Computed values

According to PET-MAD-S 1.6 (machine-learned potential), Ga2Cd2AgCuSe6 (P1, #1) has a volume per atom of 25.1 Å³/atom. According to WC, Cu2SiS3 (Cmc21, #36) has a volume per atom of 17.2 Å³/atom. At the MACE-MPA-0 (machine-learned potential) level, MgLuPO (R-3m, #166) shows a volume per atom of 16.8 Å³/atom. According to HSE06, Ca2Sr2SiGeO8 (C2, #5) has a volume per atom of 14.5 Å³/atom.